SrAg4Ge2 [No. 10], neutral O interstitial defect (O_{i}), vs. pure elements, 28 atoms/cell by OFR2 (remark: doubtful: it includes the strain energy of another functional's geometry) -> E_form -1.75 eV
MgZnO2 [No. 186], neutral Cu interstitial defect (Cu_{i}), vs. pure elements, 32 atoms/cell by HSE06 (remark: doubtful: it includes the strain energy of another functional's geometry) -> E_form 4.57 eV
Sn2Si6C7Ge [No. 160], neutral Sn monovacancy (VSn) (site 1 of 2), vs. pure elements, 48 atoms/cell by HSE06 (remark: doubtful: it includes the strain energy of another functional's geometry) -> E_form 5.00 eV
Hf3Ta3NbC7 [P1], neutral Ta vacancy (site 3 of 3), 28-atom cell, from the pure elements by rMS-RPBEl (remark: doubtful: it includes the strain energy of another functional's geometry) -> E_form 6.02 eV
Ba2Mg6Ga3 [P31m], neutral Ga vacancy, 33-atom cell, from the pure elements by PET-OMAD-S (machine-learned potential) -> E_form 0.88 eV
HfZr3Zn8 [P3m1], neutral Zr vacancy (next to 3 Hf, 12 Zn and 1 Zr), 36-atom cell, from the pure elements by optB88-vdW (remark: doubtful: it includes the strain energy of another functional's geometry) -> E_form 1.54 eV
Cu2HgI4 [P-42m], neutral H interstitial, 28-atom cell, from the pure elements by PBEsol -> E_form 1.06 eV
Nb2WAlC2 [No. 186], neutral Al antisite on the W site (AlW), vs. pure elements, 48 atoms/cell by PET-OMAD-S (machine-learned potential) -> E_form 0.80 eV
YRuGa [P-6m2], neutral Y vacancy, 36-atom cell, from the pure elements by SevenNet-l3i5 (machine-learned potential) -> E_form 2.23 eV
Ta3In2Se6 [No. 5], neutral Ta antisite on the Se site (TaSe), vs. pure elements, 33 atoms/cell by HSE06 (remark: doubtful: it includes the strain energy of another functional's geometry) -> E_form 4.26 eV
Ir4Rh [No. 166], neutral O interstitial defect (O_{i}), 35-site supercell, μ_Rh at the Rh-rich limit by SOGGA (remark: doubtful: it includes the strain energy of another functional's geometry) -> E_form 1.37 eV
Sc4Sb3Se [No. 65], neutral H interstitial defect (H_{i}), vs. pure elements, 32 atoms/cell by r2SCAN+SOC (remark: doubtful: it includes the strain energy of another functional's geometry) -> E_form 0.59 eV
La8Sn5P [No. 82], neutral Sn self-interstitial (Sn_{i}), vs. pure elements, 28 atoms/cell by PBEsol -> E_form 0.58 eV
ZrCu2Zn [No. 225], neutral Zr antisite on the Zn site (ZrZn), vs. pure elements, 32 atoms/cell by rMS-RPBEl (remark: doubtful: it includes the strain energy of another functional's geometry) -> E_form 1.80 eV
TaRuCoZn [No. 216], neutral Ru monovacancy (VRu), vs. pure elements, 32 atoms/cell by OFR2 (remark: doubtful: it includes the strain energy of another functional's geometry) -> E_form 1.80 eV
KVS2O8 [No. 12], neutral O monovacancy (v_{O}) (site 1 of 3), vs. pure elements, 36 atoms/cell by PBEsol -> E_form 2.91 eV
In3Ga5P2As6 [C2], neutral Ga vacancy (site 4 of 4), 32-atom cell, from the pure elements by PBEsol -> E_form 3.18 eV
Rb2As3 [No. 69], neutral Cu interstitial defect (Cu_{i}), 30-site supercell, μ_Rb at the Rb-rich limit by AM05 (remark: doubtful: it includes the strain energy of another functional's geometry) -> E_form 1.53 eV
InAl2BN4 [P-42m], neutral Al-on-In antisite, 32-atom cell, from the pure elements by HSE06 -> E_form -3.92 eV
SrCuGaN [No. 129], neutral N antisite on the Ga site (NGa), vs. pure elements, 32 atoms/cell by HSE06 (remark: doubtful: it includes the strain energy of another functional's geometry) -> E_form 1.90 eV
Zr7C3N4 [No. 12], neutral Zr monovacancy (VZr) (site 1 of 4), vs. pure elements, 42 atoms/cell by HSE06 (remark: doubtful: it includes the strain energy of another functional's geometry) -> E_form 6.32 eV
Y2Pd3RhGe4 [No. 115], neutral Pd monovacancy (VPd) (4-fold site), vs. pure elements, 40 atoms/cell by SevenNet-0 (machine-learned potential) -> E_form 1.41 eV
Sc5PdNi4 [P4/mmm], neutral Ni vacancy (site 1 of 2), 40-atom cell, from the pure elements by r2SCAN+rVV10 (remark: doubtful: it includes the strain energy of another functional's geometry) -> E_form 1.45 eV
HfNb11 [No. 12], neutral Nb monovacancy (VNb) (site 5 of 5), 36-site supercell, μ_Nb at the Nb-rich limit by PBEsol -> E_form 2.78 eV
La3Ir3Ga2 [P21/m], neutral Ga-on-Ir antisite (8-fold site), 32-atom cell, from the pure elements by vdW-DF-C09 (remark: doubtful: it includes the strain energy of another functional's geometry) -> E_form 0.28 eV
Sc8SnSb5 [No. 82], neutral Ar interstitial defect (Ar_{i}), vs. pure elements, 28 atoms/cell by PBEsol -> E_form 5.47 eV
TiGaF5 [C2/c], neutral Ga vacancy, 28-atom cell, from the pure elements by LDA (remark: doubtful: it includes the strain energy of another functional's geometry) -> E_form 1.19 eV
Ba2TiSe4 [No. 11], neutral Se monovacancy (VSe) (site 2 of 3), vs. pure elements, 28 atoms/cell by r2SCAN -> E_form 4.06 eV
Fr2Ni3S4 [No. 69], neutral Fr self-interstitial (Fr_{i}), vs. pure elements, 36 atoms/cell by HSE06 (remark: doubtful: it includes the strain energy of another functional's geometry) -> E_form 2.29 eV
ScTi2VO6 [R3], neutral Ti vacancy (site 2 of 2), 40-atom cell, from the pure elements by PBEsol -> E_form 2.40 eV
Pd8Au [I4/mmm], neutral Au-on-Pd antisite (next to 2 Au and 10 Pd), 27-atom cell, Au-rich by MACE-MPA-0 (machine-learned potential) -> E_form -0.11 eV
CdSnGe2O7 [No. 74], neutral Sn antisite on the Cd site (SnCd), vs. pure elements, 44 atoms/cell by HSE06 -> E_form 1.46 eV